Computed values

| formula | case | theory | remark | result |
|---|---|---|---|---|
| rupture of the Si–N linkage of Si(NH$_2$)$_3$-NHSiH$_3$, a molecular model of silicon nitride, by F⁻ together with NH$_4$⁺ in aqueous medium | reactants plus 3 explicit H2O, preformed etchant complex conc. 1 M, associative mechanism | ωB97M-V/SMD//B3LYP-D4 | this method missed its lab check; the change with temperature is unreliable; probably overstates the barrier, as another protonated group would leave first; ωB97M-V's Si-N barriers are far below those from measured etch rates | Gibbs free energy barrier at 80 °C (largest rise from the reactants or any preceding minimum, including off-path minima) 68.5 kJ/mol; common logarithm of the transition-state theory (TST) rate per bond per second with 1 molar pre-associated etchant at 80 °C 2.7 |
| attack of aqueous HCl on Si(SiH$_3$)$_3$–H (molecular model of Si) with Si–H bond rupture | reactants plus 3 explicit H2O, preformed etchant complex conc. 1 M, direct non-adduct route | ωB97M-V/SMD//B3LYP-D4 | this method missed its lab check; the change with temperature is unreliable | Δ‡G at 80 °C (greatest increase from the reactants or any preceding local minimum) 109.3 kJ/mol; common logarithm of the transition-state theory (TST) rate per bond per second with 1 molar pre-associated etchant at 80 °C -3.3 |
| aqueous cleavage of the Si-C bond of Si(OH)3-CH2Cl (a cluster model of a low-k film, as made or after a plasma) by water | associative pathway in pure water, 3 extra explicit H2O | ωB97M-V/SMD//B3LYP-D4 | this method missed its lab check; the change with temperature is unreliable | Δ‡G at 80 °C (greatest increase from the reactants or any preceding local minimum) 180.9 kJ/mol; decadic logarithm of the Eyring–Polanyi rate per bond in s⁻¹ at 80 °C in neat water -13.9; Δ‡G at 160 °C (greatest increase from the reactants or any preceding local minimum) 195.8 kJ/mol; decadic logarithm of the Eyring–Polanyi rate per bond in s⁻¹ at 160 °C in neat water -10.7 |
| Si nitride Si-N bond cleavage by HF$_2$⁻ (Si(OH)F$_2$-NHSiH$_3$ cluster, aqueous phase) | associative pathway, 3 additional explicit waters, etchant concentration 1 mol/L | ωB97M-V/SMD//B3LYP-D4 | this method missed its lab check; the change with temperature is unreliable; ωB97M-V's Si-N barriers are far below those from measured etch rates | Δ‡G at 80 °C (greatest increase from the reactants or any preceding local minimum) 30.5 kJ/mol; log10 of the Eyring rate constant per bond (s⁻¹) at 80 °C and 1 M etchant 8.4 |
| H$_3$O⁺-assisted cleavage of the Mo–O bond by HF in water for the MoO$_2$(OH)-OMoO$_2$OH cluster model of MoO$_3$ | 1 M pre-complexed etchant, +3 explicit H2O, new metal-ligand bond forms first | ωB97M-V/SMD//B3LYP-D4 | this method missed its lab check; the change with temperature is unreliable; rough, as its top isn't a saddle; B3LYP-D4 and ωB97M-V disagree, so the saddle may be misplaced; the metal has fewer neighbors than in many solids, so may react far more easily than its film; the metal may hold too few waters; ωB97M-V's barriers on metals are below measured ones; forms with a further bridge, which can be much lower, were left out | Δ‡G at 80 °C (greatest increase from the reactants or any preceding local minimum) 48.8 kJ/mol; common logarithm of the transition-state theory (TST) rate per bond per second with 1 molar pre-associated etchant at 80 °C 5.6 |
| aqueous Si–F bond cleavage in SiH$_3$-F by H2O with the assistance of HF | associative pathway, 3 additional explicit waters, etchant concentration 1 mol/L | ωB97M-V/SMD//B3LYP-D4 | this method missed its lab check; the change with temperature is unreliable | Δ‡G at 80 °C (greatest increase from the reactants or any preceding local minimum) 72.8 kJ/mol; log10 of the Eyring rate constant per bond (s⁻¹) at 80 °C and 1 M etchant 2.1 |
| aqueous-phase peracetic acid oxidation of the Si-Ge bond in a Si(GeH$_3$)$_3$-GeH$_3$ cluster representing SiGe | 3 additional explicit water molecules, 1 M etchant, single-step oxidation | ωB97M-V/SMD//B3LYP-D4 | this method missed its lab check; the change with temperature is unreliable; ωB97M-V's barriers for Ge and SiGe are far above those from measured etch rates | Δ‡G at 80 °C (greatest increase from the reactants or any preceding local minimum) 141.1 kJ/mol; log10 of the Eyring rate constant per bond (s⁻¹) at 80 °C and 1 M etchant -8.0 |
| the aqueous cleavage of the Si-O bond of Si(CH3)3-OSiH3 (a cluster model of a low-k organosilicate) by HF with H3O⁺ | 3 further explicit waters, etchant at 1 mol/L, its parts already together, direct path with no adduct | ωB97M-V/SMD//B3LYP-D4 | this method missed its lab check; the change with temperature is unreliable | Δ‡G at 80 °C (greatest increase from the reactants or any preceding local minimum) 89.3 kJ/mol; common logarithm of the transition-state theory (TST) rate per bond per second with 1 molar pre-associated etchant at 80 °C -0.3 |
| aqueous Ge–H oxidation of germanium, modeled as a Ge(GeH$_3$)(OH)$_2$-H cluster, with H$_2$O$_2$ as the oxidant | 3 additional explicit water molecules, 1 M etchant, single-step oxidation | ωB97M-V/SMD//B3LYP-D4 | this method missed its lab check; the change with temperature is unreliable; B3LYP-D4 and ωB97M-V disagree, so the saddle may be misplaced; probably too high, as this functional overestimates saddles with a long O-O bond; ωB97M-V's barriers for Ge and SiGe are far above those from measured etch rates | Δ‡G at 80 °C (greatest increase from the reactants or any preceding local minimum) 172.5 kJ/mol; log10 of the Eyring rate constant per bond (s⁻¹) at 80 °C and 1 M etchant -12.6 |
| HF attack on Si(OH)$_3$-CH$_2$SiH$_3$ (a cluster representing SiC or SiCO) in water leading to Si–C cleavage | 1 further explicit water, etchant at 1 mol/L, dissociative path | ωB97M-V/SMD//B3LYP-D4 | this method missed its lab check; the change with temperature is unreliable | Δ‡G at 80 °C (greatest increase from the reactants or any preceding local minimum) 173.6 kJ/mol; log10 of the Eyring rate constant per bond (s⁻¹) at 80 °C and 1 M etchant -12.8 |
| reaction in which H$_2$O$_2$ oxidizes the Si-Si bond of the silicon model cluster SiF$_3$-Si(SiH$_3$)$_3$ in water | stepwise oxidation mechanism, 3 additional explicit waters, etchant concentration 1 mol/L | ωB97M-V/SMD//B3LYP-D4 | this method missed its lab check; the change with temperature is unreliable | Δ‡G at 80 °C (greatest increase from the reactants or any preceding local minimum) 66.9 kJ/mol; log10 of the Eyring rate constant per bond (s⁻¹) at 80 °C and 1 M etchant 3.0 |
| Si–O bond rupture in Si(OH)F$_2$-OH on reaction with H$_3$PO$_4$ in aqueous medium | associative pathway, 3 additional explicit waters, etchant concentration 1 mol/L | ωB97M-V/SMD//B3LYP-D4 | this method missed its lab check; the change with temperature is unreliable | Δ‡G at 80 °C (greatest increase from the reactants or any preceding local minimum) 45.3 kJ/mol; log10 of the Eyring rate constant per bond (s⁻¹) at 80 °C and 1 M etchant 6.2; Δ‡G at 160 °C (greatest increase from the reactants or any preceding local minimum) 62.1 kJ/mol; log10 of the Eyring rate constant per bond (s⁻¹) at 160 °C and 1 M etchant 5.5 |